Calculated properties

Q: What does r2SCAN give for cristobalite-type BPO4 in I-4 (+1% biaxial strain in the (110) plane) (remark: doubtful)?
A: The shortest P–neighbor distance in the first coordination shell is 1.528 Å and the longest P bond length in the first coordination shell is 1.528 Å.

Task: estimate the PBEsol result for MgZnSSe in P3m1 (biaxially strained by -0.5% in the (0001) plane).
Answer: bulk modulus B0 61 GPa

Q: What does r2SCAN give for CuGaSe2 (CGSe) in R-3m?
A: The ΔHf is -0.30 eV atom⁻¹.
Experiment gives CuGaSe2 (I-42d) a formation enthalpy of -316.6 kJ/mol.

Q: What does r2SCAN give for WTaCSi in P3m1?
A: The in-plane ρλ product is 12.13 10⁻¹⁶ Ω m² and the ρ0 × λ (∥ c) is 11.84 10⁻¹⁶ Ω m².